* LaAuZn2Si (Imm2): r2SCAN-L electronic density of states near the Fermi level (within about 0.2 eV) 0.355 states/eV per atom
* Pd2Ti (I4/mmm), +3% uniaxial strain along [100], other dimensions held: HSE06 electronic density of states near the Fermi level (within about 0.2 eV) 0.429 states/eV per atom, Fermi velocity averaged over the Fermi surface 4.101 10⁵ m/s, strain energy 6.036 meV per atom, stress along the uniaxial loading direction (positive for tension) 4.581 GPa
* Ir2Rh (Immm): HSE06 electronic density of states near the Fermi level (within about 0.2 eV) 0.701 states/eV per atom, Fermi velocity averaged over the Fermi surface 6.744 10⁵ m/s
* AlCuNiZr (F-43m): WC electronic density of states near the Fermi level (within about 0.2 eV) 0.444 states/eV per atom, Fermi velocity averaged over the Fermi surface 3.763 10⁵ m/s
* InAu2Pd (I-4m2): optB86b-vdW electronic density of states near the Fermi level (within about 0.2 eV) 0.396 states/eV per atom, Fermi velocity averaged over the Fermi surface 8.625 10⁵ m/s, energy relative to the P4/mmm phase 8.47 meV per atom
* Rh3AsP (I212121), +1.6% biaxial strain in the (100) plane: r2SCAN electronic density of states near the Fermi level (within about 0.2 eV) 0.474 states/eV per atom, strain energy 7.209 meV per atom, average in-plane stress (tensile positive) 4.830 GPa
* SnGe (F-43m), -2.25% biaxial strain in the (110) plane, other dimensions held: PBEsol electronic density of states near the Fermi level (within about 0.2 eV) 0.034 states/eV per atom, strain energy 12.88 meV per atom, average in-plane stress (tensile positive) -3.211 GPa
* RuB2-type OsB2, at 1.5 GPa: HSE06 electronic density of states near the Fermi level (within about 0.2 eV) 0.132 states/eV per atom
* Ca2ZnGa (Fm-3m), on the lattice of Ca2AuGa: PBEsol electronic density of states near the Fermi level (within about 0.2 eV) 0.557 states/eV per atom, Fermi velocity averaged over the Fermi surface 6.698 10⁵ m/s, direction-averaged Drude plasma frequency 5.413 eV, ρ × λ (directional average) 12.54 10⁻¹⁶ Ω m²
* VTa5 (Cmmm), +1.5% biaxial strain in the (010) plane: MS-PBEl electronic density of states near the Fermi level (within about 0.2 eV) 1.478 states/eV per atom
* Sc3Cu2Zn (P4/mmm), +1% uniaxial strain along [110]: rMS-RPBEl electronic density of states near the Fermi level (within about 0.2 eV) 0.662 states/eV per atom, strain energy 0.436 meV per atom, stress along the uniaxial loading direction (positive for tension) 1.091 GPa
* NbRuPdCu (Pmmm): r2SCAN electronic density of states near the Fermi level (within about 0.2 eV) 0.260 states/eV per atom, Fermi velocity averaged over the Fermi surface 4.572 10⁵ m/s
* CuAuPt2 (P4mm): HSE06 electronic density of states near the Fermi level (within about 0.2 eV) 0.425 states/eV per atom, Fermi velocity averaged over the Fermi surface 7.928 10⁵ m/s
* Al3Ru (Pmmn), on the lattice of AgAl3: vdW-DF-C09 electronic density of states near the Fermi level (within about 0.2 eV) 0.634 states/eV per atom
* Pd5Sn (C2/m), -1.5% biaxial strain in the (010) plane: OFR2 electronic density of states near the Fermi level (within about 0.2 eV) 0.655 states/eV per atom
* W3HfTa2 (Cmmm): HSE06 electronic density of states near the Fermi level (within about 0.2 eV) 0.778 states/eV per atom